HSE06 hybrid DFT run on Ga vacancy point defect near the junction of GaN(0001) and Al0.5Ga0.5N lattice-coherent with it in the plane, distance 1.6 Å into the Al0.5Ga0.5N from interface 1, Ga-face GaN(0001) against Al0.5Ga0.5N, site coordinated by 4 N (remark: one site in one model; a metastable level; a broken-symmetry spin state; this method missed its lab check) finished: optical (vertical) defect level for charge +1 → 0, referenced to the valence band edge of GaN = 1.00 eV, reorganization energy in the final charge state, q = +1 → 0 = 0.37 eV, optical (vertical) defect level for charge 0 → +1, referenced to the valence band edge of GaN = 0.26 eV, reorganization energy in the final charge state, q = 0 → +1 = 0.37 eV, mass-weighted structural difference between the equilibrium geometries in charge states +1 and 0 = 1.4 amu^½ Å